Simulation summary

HSEsol predicts that Na2GeTe4 (P21/c) has a theoretical VBM–CBM gap of 1.20 eV.
GW (G0W0@r2SCAN) gives titanium orthosilicate (F-43m) a theoretical VBM–CBM gap of 7.41 eV.
HSE gives NaLi3(NH2)4 (I-4) a theoretical VBM–CBM gap of 4.24 eV.
HSE predicts that Pb3SiTe4 (Pm-3m) (remark: without spin-orbit coupling) has a theoretical VBM–CBM gap of 0.45 eV.
HSE predicts that BiGeSe (C2/m) has a theoretical VBM–CBM gap of 0.22 eV.
HSE predicts that Os2Sn3 (P-4c2) has a theoretical VBM–CBM gap of 0.60 eV.
HSE gives BaAl2Sb2O7 (R32) a theoretical VBM–CBM gap of 4.44 eV.
r²SCAN gives LiAg4F5 (I4) a theoretical VBM–CBM gap of 0.64 eV.
HSE gives Zn4Si2O7(OH)2 (Cm) a theoretical VBM–CBM gap of 5.13 eV.
r²SCAN predicts that Zr3TiO8 (Fmm2) has a theoretical VBM–CBM gap of 3.85 eV.
r²SCAN gives Hf3NiP2 (Pnma) a theoretical VBM–CBM gap of 0.00 eV.
HSE gives half-Heusler ScNiBi (F-43m) a theoretical VBM–CBM gap of 0.26 eV.
DD-r2SCANH with spin-orbit coupling predicts that yttrium borate (Pnma) has a theoretical VBM–CBM gap of 8.05 eV.
HSE predicts that LiAlGeS4 (I-4) has a theoretical VBM–CBM gap of 3.77 eV.
HSE predicts that Al3CrO6 (R3) has a theoretical VBM–CBM gap of 5.45 eV.
HSE predicts that K3Ag3Bi2 (R-3m) has a theoretical VBM–CBM gap of 1.48 eV.